Computed values

| Crystal | Case | Functional | Remark | I_IR per cell (E ⊥ surface) [km/mol] |
|---|---|---|---|---|
| α-cristobalite SiO2(101) with 4.9 single silanols per nm² | band of the torsion of OH bonded to Si (one mode per cell) at the reacting site before the step O-HfI3* + H → O-HfI2* + HI (earlier: HfI4 binds at O-H and loses I as HI), 1.6 nm² cell | PBEsol | not checked against measurements | 0.2 |